DFT results

Task: estimate the r²SCAN+rVV10 result for TlAuBr$_{3}$ (Cmc2$_{1}$).
Answer: density of states at the Fermi level 0.10 per eV per atom

Task: estimate the r²SCAN result for Ta$_{2}$NbMoB$_{4}$ (Amm2).
Answer: density of states at the Fermi level 0.28 per eV per atom

Q: What does r²SCAN give for BaPd$_{3}$O$_{4}$ (Pm$\bar{3}$n)?
A: The density of states at the Fermi level is 0.15 per eV per atom.

Q: What does r²SCAN give for Ba2Mg4InSi3 (P-4m2)?
A: The density of states at the Fermi level is 0.28 per eV per atom.